Calculations on the gas-phase abstraction Hf(CH3O)4 + O → Hf(CH3O)3(HCHO) + OH with ωB97X-D3(BJ) yield a length of the reacting C–H bond in the first reactant of 1.10 angstrom, a Mayer bond order of the reacting C-H bond in the first reactant of 0.98, a Hirshfeld partial charge on the Hf atom of the first reactant of 0.88 e and a reaction-centre C charge in the first reactant by Hirshfeld partitioning of -0.03 e.
With ωB97X-D3(BJ), we obtain for the transition state of the gas-phase abstraction Ni(tmeda)Cl2 + F → Ni(CH3N(CH2)CH2CH2N(CH3)CH3)Cl2 + HF (doublet path; tmeda: tetramethylethylenediamine) (remark: spin-contaminated) a breaking carbon–hydrogen bond distance of 1.16 angstrom, a C–H Mayer BO (bond being broken) of 0.77, a length of the forming F–H bond of 1.59 angstrom and a Mayer bond order of the developing fluorine–hydrogen bond of 0.15.
With ωB97X-D3(BJ), we obtain for the transition state of the gas-phase abstraction Nb(CH3)3Cl2 + Cl → Nb(CH2)(CH3)2Cl2 + HCl (doublet path) a breaking carbon–hydrogen bond distance of 1.37 angstrom, a C–H Mayer BO (bond being broken) of 0.42, a length of the forming Cl–H bond of 1.49 angstrom and a Mayer bond order of the developing chlorine–hydrogen bond of 0.56.
With ωB97X-D3(BJ), we obtain for the reactant complex (RC) for Sc(N(CH₃)₂)3 + H → Sc(CH₃NCH₂)(N(CH₃)₂)2 + H₂, a gas-phase abstraction (S = 1/2) a d(C–H) for the bond broken by the reaction of 1.11 angstrom, a Mayer bond order for the carbon–hydrogen bond that undergoes cleavage in the reaction of 0.94, a hydrogen–hydrogen distance for the bond formed by the reaction of 2.69 angstrom and a H–H Mayer bond order (bond formed in the reaction) of 0.00.
With ωB97X-D3(BJ), we obtain for the gas-phase abstraction Cu(Me-amd) + Cl → Cu(CH3NC(CH2)NCH3) + HCl (Me-amd: N,N'-dimethylacetamidinate) a length of the reacting C–H bond in the first reactant of 1.10 angstrom, a Mayer bond order of the reacting C-H bond in the first reactant of 0.94, a Hirshfeld partial charge on the Cu atom of the first reactant of 0.38 e and a reaction-centre C charge in the first reactant by Hirshfeld partitioning of -0.11 e.
With ωB97X-D3(BJ), we obtain for an intermediate of the gas-phase oxidative addition Rh(EtCp)(CO) + CH4 → RhH(EtCp)(CH3)(CO) (singlet, with both the reactant and the product bonds) a d(C–H) for the bond broken by the reaction of 1.14 angstrom, a Mayer bond order for the carbon–hydrogen bond that undergoes cleavage in the reaction of 0.82, a r_Rh–C (bond formed during the reaction) of 2.48 angstrom, a Rh–C Mayer BO (bond made in the reaction) of 0.25, a r_Rh–H (bond formed during the reaction) of 1.88 angstrom and a Rh–H Mayer BO (bond made in the reaction) of 0.20.
With ωB97X-D3(BJ), we obtain for the product complex of the gas-phase abstraction Rh(Me-amd)(CO)2 + F → Rh(CH3NC(CH3)NCH2)(CO)2 + HF (doublet; Me-amd: N,N'-dimethylacetamidinate) a d(C–H) for the bond broken by the reaction of 2.67 angstrom, a Mayer bond order for the carbon–hydrogen bond that undergoes cleavage in the reaction of 0.00, a r_F–H (bond formed during the reaction) of 0.97 angstrom and a F–H Mayer BO (bond made in the reaction) of 0.89.
Calculations on the pre-reaction complex for the gas-phase abstraction reaction Al(C₂H₅)₃ + NH₂ → Al(C₂H₄)(C₂H₅)₂ + NH₃ (S = 1/2) with ωB97X-D3(BJ) yield a d(C–H) for the bond broken by the reaction of 1.10 angstrom, a Mayer bond order for the carbon–hydrogen bond that undergoes cleavage in the reaction of 0.96, a r_N–H (bond formed during the reaction) of 3.12 angstrom and a N–H Mayer BO (bond made in the reaction) of 0.00.